Calculated properties

With optB88-vdW, we obtain for the neutral point defect Sc_Pt in rhombohedral Sc4Pt2AgZn in R-3m, #166 (pure-element reservoirs, 32-atom supercell) (remark: doubtful: it includes the strain energy of another functional's geometry) a ΔEf of 3.5 eV. With r2SCAN, we obtain for monoclinic Mo2Ru3Si3Ge2 in P2/m, #10 a DOS near EF (about ±0.4 eV) of 0.593 states/eV per atom. With HSE06, we obtain for the point defect Fe_Mn in monoclinic MnIn2S2Se2 in Cm, #8 (substitution level 1/4) (remark: doubtful) a substitution energy of 0.8 eV. With LDA, we obtain for a neutral Mg-on-In antisite (site 1 of 2) in MgRh4In3 in I4/mmm (32-atom cell, from the pure elements) (remark: doubtful: it includes the strain energy of another functional's geometry) a ΔEf of 0.1 eV. With HISS, we obtain for the (11-20) face of hexagonal ScNbN2 in P6_3/mmc, #194 (d_slab = 7.6 Å) (remark: doubtful: the k-points may have missed a band edge, or a crossing of bands) a calculated minimum direct band gap of 0.246 eV. Calculations on the point defect P_As (next to 2 Al and 2 B) in tetragonal AlBAs2 in P-4m2, #115 (substitution level 1/16) with MACE-MPA-0 (machine-learned potential) yield a substitution energy of -0.4 eV. With r2SCAN, we obtain for monoclinic Ca2CoTeO6 in P2_1/c, #14 (remark: doubtful) a calculated widest DOS gap near the Fermi level EF of 1.301 eV and a calculated gap between the highest occupied and lowest unoccupied levels of 1.301 eV. Calculations on the neutral point defect V_B (site 1 of 2) in monoclinic InB4Sb5 in Cm, #8 (pure-element reservoirs, 30-atom supercell) with PBEsol yield a ΔEf of -0.7 eV. With r2SCAN, we obtain for the point defect Sb_Te in tetragonal Ra2TeF2 in I4/mmm, #139 (substitution level 1/5) a total magnetic moment per cell of 1 μB. With LDA, we obtain for the neutral point defect Nb_Ti in triclinic Ti2Nb2C3 in P-1, #2 (supercell of 28 atoms) a DOS near EF (about ±0.4 eV) of 0.395 states/eV per atom. With HSE06, we obtain for the (100) surface of B19 TiAu in Pmma (13.8 Å film) a calculated bandgap of 0.0 eV. Calculations on tetragonal SnHg3Mg4S6Te2 in I4mm, #107 with PET-OMat-S (machine-learned potential) yield a bulk modulus K of 41 GPa.